DFT results

Calculations on a Ga atom (with a share of the trapped electrons; neighbours O at 1.92, 1.94 and 1.94 Å; nearest metal Zn at 2.48 Å; 3.1 Å from the defect) at interstitial H (charge -1; as a hydroxyl; nearest metals Ga at 2.4 Å, Ga at 2.5 Å, Zn at 2.8 Å, Ga at 2.9 Å and Ga at 3.1 Å) in amorphous InGaZnO₄ with r2SCAN (remark: such values missed their lab check; a learned potential made the glass; metals trap two of the electrons, and in HSE06 such forms are almost never as stable as charge +1) yield a ⁷¹Ga quadrupolar coupling constant C_Q of -26.5 MHz and a quadrupolar asymmetry of 0.08.
Calculations on a Ga atom (neighbours O at 1.85, 1.85 and 1.86 Å; H at 1.57 Å; nearest metal Ga at 3.06 Å; 1.57 Å from the defect) at an O vacancy holding one H (charge +1; as H on metal; the missing O was bonded to 4 Ga; nearest metals Ga at 1.8 Å, Ga at 2.1 Å, Ga at 2.2 Å, Ga at 2.3 Å and Ga at 3.4 Å) in amorphous Ga2O3 with HSE06 on r²SCAN geometries (remark: such values missed their lab check; a learned potential made the glass) yield a ⁷¹Ga quadrupolar coupling constant C_Q of 16.9 MHz and a quadrupolar asymmetry of 0.74.
With r2SCAN, we obtain for a Ga atom (bonded to 4 O; 3.39 Å from the defect) at an O vacancy holding one H (charge -1; as H on metal; the missing O was bonded to 3 Ga; nearest metals Ga at 1.4 Å, In at 2.1 Å, Zn at 2.4 Å, Ga at 3.3 Å and Ga at 3.4 Å) in amorphous In-Ga-Zn-O (In:Ga:Zn = 1:3:2) (remark: such values missed their lab check; a learned potential made the glass; metals trap two of the electrons, and in HSE06 such forms are almost never as stable as charge +1) a ⁷¹Ga quadrupolar coupling constant C_Q of 17.6 MHz and a quadrupolar asymmetry of 0.16.